Simulation summary

Task: estimate the r2SCAN ΔSCF result for the N-Ti pair (N_O–Ti_Ga) in β-Ga2O3 (space group No. 12) (charge 0, on the O site with 3 Ga at 1.84 to 1.94 Å and the Ga site with 6 O at 1.94 to 2.07 Å, atom: Ti with 1 N at 1.80 Å and 5 O at 1.95 to 2.17 Å, part of the defect) (remark: such values missed their lab check, which had only other elements).
Answer: Ti 2p binding energy minus that of titanium substituting for gallium in charge state +1 -1.48 eV, initial-state Ti 2p binding-energy shift with respect to the Ti_Ga defect with charge +1 -1.58 eV and core-hole screening contribution to the Ti 2p binding-energy shift with respect to substitutional Ti_Ga with charge +1 0.10 eV

Q: What does r2SCAN ΔSCF give for the N-Ti pair (N_O–Ti_Zr) in baddeleyite (ZrO2) (charge -1, on the O site with 4 Zr at 2.15 to 2.27 Å, atom: Ti with 1 N at 1.94 Å and 6 O at 1.96 to 2.39 Å, part of the defect) (remark: such values missed their lab check, which had only other elements)?
A: The Ti 2p binding energy minus that of titanium substituting for zirconium in charge state 0 is -0.88 eV, the initial-state Ti 2p binding-energy shift with respect to the Ti_Zr defect with charge 0 is -0.76 eV and the core-hole screening contribution to the Ti 2p binding-energy shift with respect to substitutional Ti_Zr with charge 0 is -0.12 eV.